| formula | case | theory | remark | shortest Si–N bond [Å] | longest Si–N bond length [Å] | substrate–adsorbate bond distance d(Si–C) [Å] |
|---|---|---|---|---|---|---|
| bare (0001) β-Si3N4 | surface Si atom (bonded to 3 N, and to C of the adsorbate; 0.3 Å below the adsorbate-free surface's top heavy atom; one of 2 alike) beside intact adsorbed AlMe3, coverage 0.67 per nm² | r²SCAN+rVV10 | the surface is metastable, as it has a lower form; at best metastable, as a reacted form is lower | 1.63 | 1.85 | 1.95 |